First-principles data

## H-terminated Si0.5Ge0.5(100)-(2×1) (one H per dimer atom) after addition of 2.4 HF per nm², recoil ejection of H from the surface, individual trajectory of hydrogen recoiling perpendicularly outward from 1.66 Å below the slab's highest atom, initial kinetic energy 3.349 eV, 1 H–Ge bond to the surface, 0 K, 1.22 nm² cell
r2SCAN molecular dynamics results
vertical rise Δz of H at 2.25 fs: 0.53 Å
vertical rise Δz of H at 5.24 fs: 1.05 Å
vertical rise Δz of H at 9.71 fs: 1.56 Å
vertical rise Δz of H at 16.05 fs: 2.05 Å
vertical rise Δz of H at 24.2 fs: 2.51 Å

## rearranged form of amorphous HfO2 with F, then modified (added HF: 0.8 per nm²), recoil ejection of H from the surface, individual trajectory of hydrogen recoiling perpendicularly outward from 2.64 Å below the slab's highest atom, initial kinetic energy 7.959 eV, 1 H–O bond to the surface, 0 K, 1.19 nm² cell
r2SCAN molecular dynamics results
remark: a learned potential made the glass
vertical rise Δz of H at 16.8 fs: 3.50 Å
vertical rise Δz of H at 23.24 fs: 4.03 Å
vertical rise Δz of H at 29.98 fs: 4.50 Å